Calculated properties

According to DFT (PBEsol), SnGeSi$_{5}$C in I-4 has a mean electron effective mass of 0.24 electron masses.

At the DFT-LDA level, K2RbBr3 in P-3m1 shows a mean electron effective mass of 0.34 electron masses.